Computed values

r²SCAN+D3(BJ) run on W2Mo3S2Se8 [Cm, No. 8], sheet, thickness of 2 layers finished: conduction-band effective mass = 0.50 m_0
DFT-LDA run on YTeBr [Pmmn] (remark: doubtful) finished: conduction-band effective mass = 1.32 m_0
DFT (PBEsol) run on Ag2GeS2Te [Cmc21] finished: conduction-band effective mass = 0.07 m_0
DFT (PBEsol) run on MnGa2O4 [C2/m] (remark: not the ground state; doubtful: the gap is so narrow that the bands may be inverted) finished: conduction-band effective mass = 0.31 m_0
N12 run on PbCd3Se2S2 [Cm, No. 8] finished: conduction-band effective mass = 0.34 m_0
r²SCAN+rVV10 run on KNaTeBr6 [P312, No. 149] finished: conduction-band effective mass = 1.20 m_0
HSE06+D3(BJ) run on In4S3Se3 [Pm], sheet, 1 layer (remark: doubtful) finished: conduction-band effective mass = 0.94 m_0
r²SCAN+rVV10 run on In3Al2N2P3 [Imm2, No. 44] finished: conduction-band effective mass = 0.15 m_0
r2SCAN meta-GGA run on K2PuCl6 [C2/m, No. 12] (remark: doubtful: the run may have ended in a false, metastable or unconverged electronic or spin state) finished: conduction-band effective mass = 3.96 m_0
r²SCAN+rVV10 run on HfZrS2Se2 [C2/m, No. 12], sheet, thickness of 3 layers finished: conduction-band effective mass = 0.47 m_0
rVV10 run on ZrSnSe4 [Cmc21], sheet, 1 layer finished: conduction-band effective mass = 0.55 m_0
WC run on Mg2Hg2TeSe3 [Pm, No. 6] finished: conduction-band effective mass = 0.10 m_0
r2SCAN meta-GGA run on K4Ag3AuC8 [Fmmm, No. 69] finished: conduction-band effective mass = 0.35 m_0
r2SCAN meta-GGA run on SnSi3Ge4C8 [Fmm2, No. 42] finished: conduction-band effective mass = 0.37 m_0
rVV10 run on Ge2STe [Pmc21, No. 26] (remark: doubtful) finished: conduction-band effective mass = 0.22 m_0
BEEF-vdW run on RhAsTe [Pca21, No. 29] finished: conduction-band effective mass = 1.27 m_0
TPSS run on In2S3 [Cm], sheet, 2 layers finished: conduction-band effective mass = 0.40 m_0
GLLB-SC run on Hf5SSe9 [Cm, No. 8] (remark: doubtful) finished: conduction-band effective mass = 0.54 m_0
r2SCAN meta-GGA run on Ba2In3GaO8 [R-3m, No. 166] finished: conduction-band effective mass = 0.31 m_0
r²SCAN+D3(BJ) run on CsNaPtAs2 [Cmcm, No. 63] finished: conduction-band effective mass = 1.20 m_0
DFT (PBEsol) run on Cd5Se3Te2 [Imm2, No. 44] (remark: doubtful: the gap is so narrow that the bands may be inverted) finished: conduction-band effective mass = 0.04 m_0
r2SCAN meta-GGA run on In2TeS [Pmn21, No. 31] (remark: doubtful: it relaxed to a cell whose proportions differ from the given one's by over 8%) finished: conduction-band effective mass = 0.37 m_0
HSE06+D3 run on γ-H4NI, sheet, number of layers: 1 finished: conduction-band effective mass = 0.52 m_0
r2SCAN meta-GGA run on BeZnS2 [I-42d, No. 122] finished: conduction-band effective mass = 0.39 m_0